Calculated properties

When an isolated ruthenium adatom on the (0001) surface of cobalt subjected to 3% tensile biaxial strain is calculated with RPBE, the nearest-neighbor Co distance at the saddle point of the minimum-barrier hop is 2.32 Å, the h_TS of the easiest hop (zero at the clean surface's outermost atom) is 1.78 Å, the QTAIM (Bader) charge at the saddle point of the lowest-barrier hop is -0.16 e and the Hirshfeld spin moment (absolute value) of the diffusing adatom at the top of the lowest hopping barrier is 2.07 Bohr magnetons.